Rb2Co2NiS4 [Fmmm], neutral Ni vacancy, 36-atom cell, from the pure elements by r2SCAN+rVV10 → energy of formation 1.72 eV
MgGeNb2O8 [Cm], Mo substituting for Nb (site 2 of 2), 1 in 8 by DFT (r2SCAN) → a-axis length 12.43 Å, unit-cell edge length b 3.825 Å, length of lattice vector c 6.577 Å, mean dopant–neighbour distance over the 6 closest atoms 1.986 Å, atomic volume change ΔΩ/Ω0 -0.217 %
rhombohedral InKH [R-3m], neutral Kr interstitial, 24 atoms per supercell by HLE17 → calculated energy separation between the highest filled and lowest empty states 0.000 eV
TiAuAl [I4mm], (110) surface, 6.2 Å film by AM05 (remark: doubtful: it includes the strain energy of another functional's geometry) → specific surface energy 1.77 J m⁻²
orthorhombic AuRh3La2Sb4 [C222], Ca atom occupying a La lattice site, 1 of 6 replaced by hybrid DFT (HSE06) → ΔE_sub 1.41 eV
tetragonal Al5NiTi [P4/mmm], Pt atom occupying a Ni lattice site, 1 of 4 replaced by TM (remark: doubtful: it includes the strain energy of another functional's geometry) → ΔE_sub -0.56 eV
tetragonal ordered Cs0.8K0.2Au [P4/mmm] by DFT (PBEsol) → K0 16 GPa
monoclinic ordered Sn0.5Ge0.5Se [P2_1/c], freestanding sheet, 1 layer thick by hybrid DFT (HSE06) → ionization potential 4.91 eV
monoclinic Al2Ni3Co2 [C2/m], (100) face, thickness t = 7.5 Å by MEAM (force field) → specific surface energy 2.07 J m⁻²
tetragonal In4AgLa5 [P4/mmm] by hybrid DFT (HSE06) → near-Fermi-level density of states (DOS, window half-width ≈ 0.2 eV) 0.575 states/eV per atom
Ta2NiPd3Au2 [C222] by DFT (r2SCAN) → near-Fermi-level density of states (DOS, window half-width ≈ 0.4 eV) 0.599 states/eV per atom, Hill-averaged shear modulus GH 68.78 GPa, VRH Young's modulus 187.1 GPa, ΔE_mix vs. I4/mmm TaPd2Au and I4/mmm TaNi2Au 25.46 meV per atom, νH 0.360, polycrystalline P-wave velocity 4.524 km/s
rhombohedral ZrSe2 [R-3m], freestanding sheet, 1 layer thick by vdW-DF-cx (remark: doubtful: it includes the strain energy of another functional's geometry) → E_f -1.34 eV/atom